## w-AlN, Y on the Al site neighboring a missing Al atom (YAl–VAl), net spin 3 μB at charge 0 and 2 μB at charge -1
HISS results
remark: the spin is unsure; such barriers missed their lab check, and real ones can be far lower
non-radiative hole-capture barrier by Marcus theory, starting from charge state -1: 0.80 eV

## neutral He atom interacting with a neutral Zr atom in vacuum, lowest electronic state found, the interaction energy over the bare nuclei's repulsion
scalar-relativistic r2SCAN results
remark: not checked against measurements; r2SCAN's free Zr atom has a configuration that isn't the lowest in CCSD(T)
screening function Φ(R = 2 Å): 0.000358
screening function Φ(R = 2.2 Å): 0.000196
screening function Φ(R = 2.4 Å): 0.000139